First-principles data

Formula & Space group & Case & Theory & Remark & Result & experiment \\
\hline
Cu2Zn & C2/m & (100) surface, 15.7 Å film & DFT (PBE) & - & work function 4.23 eV & - \\
ZrTiSn2 & Pmn21 & - & PET-MAD-S 1.6 (machine-learned potential) & without LO-TO splitting & top zone-centre optical mode 232 cm^-1 & - \\
wurtzite InP & - & (10$\bar{1}$0) surface plane, 10.9 Å film & DFT (PBE) & - & mean nearest-neighbor separation 2.533 angstrom; film thickness (nucleus to nucleus) 9.037 angstrom; separation of the closest pair of atoms 2.470 angstrom & - \\
PbSiGe2 & R3m & - & DFT (LDA) & - & density of states within about 0.4 eV of the Fermi energy 0.167 states/eV per atom & - \\
BiSb & R3m & (11-20) surface, 6.7 Å film & DFT (PBE) & - & valence band maximum below the vacuum level 4.57 eV & - \\
hexagonal palladium selenide (PdSe) & P6$_{3}$/mmc, no. 194 & - & DFT (LDA) & doubtful & mean Fermi velocity ⟨v$_{F}$⟩ 4.680 10⁵ m/s & - \\
cuprite (Cu$_{2}$O) & - & (111) surface plane, 7.3 Å film & HSE03 & - & calculated bandgap energy 1.69 eV & bulk Cu2O (Pn-3m): band gap = 2.1 eV (direct) \\
cubic cesium rubidium tin chloride (CsRbSnCl$_{6}$) & F$\bar{4}$3m, no. 216 & - & DFT (LDA) & - & V/N 27.0 Å3/atom & - \\
chalcopyrite AgGaS$_{2}$ & I$\bar{4}$2d, no. 122 & (110) surface plane, 4.1 Å film & PBE0@PBE & - & calculated lowest direct bandgap 4.487 eV & bulk AgGaS2 (chalcopyrite, I-42d): band gap = 2.75 eV \\
orthorhombic tantalum niobium oxide (TaNbO$_{5}$) & Pmn2$_{1}$, no. 31 & (100) surface plane, 5.8 Å film & DFT (PBE) & - & calculated lowest direct bandgap 2.442 eV & - \\
cubic In$_{4}$SbP$_{3}$ & P$\bar{4}$3m, no. 215 & - & DFT (r2SCAN) & - & V/N 27.9 Å3/atom & - \\
rhombohedral Zn$_{2}$SnGeO$_{6}$ & R3, no. 146 & - & SevenNet-0 (machine-learned potential) & - & V/N 11.1 Å3/atom & - \\
hexagonal molybdenum phosphide (MoP) & P6$_{3}$/mmc, no. 194 & neutral Mo vacancy (site 2 of 2), 32-atom cell, Mo-rich & MACE-MPA-0 (machine-learned potential) & - & formation energy 2.11 eV & - \\
B2 FeCo & - & (110) surface plane, 7.9 Å film & DFT (PBEsol) & - & mean nearest-neighbor separation 2.378 angstrom; film thickness (nucleus to nucleus) 5.987 angstrom; separation of the closest pair of atoms 2.330 angstrom & - \\
trigonal gold nickel antimonide (AuNiSb$_{2}$) & P$\bar{3}$m1, no. 164 & (11$\bar{2}$0) surface plane, 4.2 Å film & optB88-vdW & - & work function 4.23 eV & - \\
trigonal Mo$_{2}$S$_{3}$Se & P$\bar{3}$m1, no. 164 & neutral Se vacancy, 36-atom cell, from the pure elements & DFT (PBE) & doubtful: it includes the strain energy of another functional's geometry & formation energy 2.02 eV & - \\